DFT results

## rock-salt hafnium nitride (space group Fm-3m), Ga at the Hf position, 1 in 16
LAK results
remark: doubtful: it includes the strain energy of another functional's geometry
substitution energy: 4.12 eV

## ZrPt₂S₃Se₃ (space group P3m1), Te at the Se position (site 2 of 3), 1 in 12
rVV10 results
substitution energy: 0.28 eV

## CaY₃ (space group P-6m2), Sr at the Y position (next to 12 Y), 1 in 27
HSE06 results
substitution energy: 1.10 eV

## W₂MoTe₆ (space group P-6m2), Cr at the Mo position, 1 in 4
MACE-MPA-0 (machine-learned potential) results
remark: doubtful: it includes the strain energy of another functional's geometry
substitution energy: 1.08 eV

## SrCuO2 (space group Cmcm), Y substituting for Sr, 1 in 8
PBEsol results
substitution energy: -1.50 eV

## Hf₂Sn₂S₇Se (space group P3m1), In at the Sn position (next to 6 S), 1 in 6
PET-OMat-S (machine-learned potential) results
remark: doubtful: it includes the strain energy of another functional's geometry
substitution energy: 0.65 eV

## La₂GaTe (space group Cmcm), Cd at the Ga position, 1 in 8
r2SCAN+SOC results
remark: doubtful: it includes the strain energy of another functional's geometry
substitution energy: 0.85 eV

## Cs3Bi2Br9 (space group P-3m1), Cl substituting for Br (next to 1 Bi), 1 in 18
WC results
remark: doubtful: it includes the strain energy of another functional's geometry
substitution energy: -0.28 eV

## Cs₂PdTe₂ (space group Pbam), Au at the Pd position, 1 in 8
optB88-vdW results
substitution energy: 0.59 eV

## MgCd5ZnTe7 (space group R3m), Cl substituting for Te (site 5 of 7), 1 in 21
MACE-MPA-0+D3(BJ) (machine-learned potential) results
substitution energy: -0.52 eV

## CsFeF₄ (space group P4/nmm), Ba at the Cs position (site 2 of 2), 1 in 4
WC results
remark: not the ground state; doubtful: the cell's symmetry or starting geometry may have kept it from a lower structure
substitution energy: -3.43 eV

## L12 VCo₃, Au at the vanadium position, 1 in 8
PBEsol results
substitution energy: 2.98 eV

## ordered W₀.₃₇₅Mo₀.₆₂₅ (space group Pmm2), Nb at the Mo position (site 3 of 5), 1 in 20
PBEsol results
substitution energy: -0.36 eV

## ZnTe (zinc telluride), Pt at the Zn position, 1 in 16
PBEsol results
remark: doubtful
substitution energy: 1.60 eV

## Cs₃Bi₂Cl₉ (cesium nonachlorodibismuthate) (space group P321), Pb at the Bi position, 1 in 4
PBEsol+D3(BJ) results
remark: doubtful: it includes the strain energy of another functional's geometry
substitution energy: 0.84 eV

## Al₄Hf₂NbC₆ (space group R-3m), Zr at the Hf position, 1 in 8
r²SCAN results
substitution energy: 0.11 eV

## CuZnGaSe₃ (space group Cm), In at the Zn position, 1 in 6
PET-OMat-S (machine-learned potential) results
substitution energy: 0.83 eV

## Pt₃In (space group C2/m), Ge at the In position, 1 in 8
PET-MAD-S 1.6 (machine-learned potential) results
substitution energy: 0.91 eV

## Nb₃B₄ (space group C2/m), Ta at the Nb position (7-fold site), 1 in 15
PBEsol results
substitution energy: -0.02 eV

## BiAs2S4 (space group P1), Te substituting for Bi (site 1 of 2), 1 in 4
r²SCAN results
substitution energy: 1.67 eV

## Zn₄SSe₂Te (space group Amm2), In at the Zn position (next to 2 Se and 2 Te), 1 in 16
PET-MAD-S 1.6 (machine-learned potential) results
substitution energy: 0.89 eV

## BaTiO₃ (BTO) (space group P2₁/m), Cs at the Ba position, 1 in 6
MACE-MPA-0 (machine-learned potential) results
substitution energy: 3.10 eV

## Fr₂KCdF₆ (space group I4/m), O at the F position (site 1 of 2), 1 in 18
HSE06 results
remark: doubtful: it includes the strain energy of another functional's geometry
substitution energy: 3.81 eV

## Ga₂AlN₂As (space group Imm2), Mg at the Al position, 1 in 5
PBEsol results
remark: doubtful: this method may have relaxed the cell to another structure than the given one
substitution energy: -0.39 eV